{"compound": "Nd2RhSi3", "space_group": "P6/mmm, no. 191", "method": "r2SCAN meta-GGA", "elastic stiffness constant C11 [GPa]": 232, "elastic stiffness constant C12 [GPa]": 76.8, "elastic stiffness constant C13 [GPa]": 53.8, "elastic stiffness constant C33 [GPa]": 145, "elastic stiffness constant C44 [GPa]": 57.1}
{"compound": "KLi2BN2", "space_group": "I4/mmm, no. 139", "method": "r2SCAN meta-GGA", "formation energy [eV/atom]": -0.86}